According to hybrid DFT (HSE06), monoclinic LaTaO4 (space group P21/c) (remark: doubtful: it includes the strain energy of another functional's geometry) has a formation energy of -3.41 eV/atom.
At the optB86b-vdW level, monoclinic NbW2Se6 (space group Cm) (remark: doubtful: it includes the strain energy of another functional's geometry) shows a formation energy of -0.64 eV/atom.
According to PET-MAD-S 1.6 (machine-learned potential), cubic AgAl (space group Pm-3m) has a formation energy of 0.05 eV/atom.
According to MS-B86bl, trigonal HfTi3MoSe10 (space group P3m1) (remark: doubtful: it includes the strain energy of another functional's geometry) has a formation energy of -0.95 eV/atom.
According to PET-OMat-S (machine-learned potential), tetragonal KFe2S2 (space group I4/mmm) has a formation energy of -0.68 eV/atom.
At the DFT (PBEsol) level, Ag2VCl5Br (space group I4mm) shows a formation energy of -0.74 eV/atom.
At the PBEsol+D3(BJ) level, monoclinic C5Cl2BrI2N (space group P21/c) (remark: doubtful: it includes the strain energy of another functional's geometry) shows a formation energy of 0.03 eV/atom.
At the r2SCAN+rVV10 level, C5H9Cl4Hg2NO2 (space group P1) (remark: doubtful: it includes the strain energy of another functional's geometry) shows a formation energy of -0.52 eV/atom.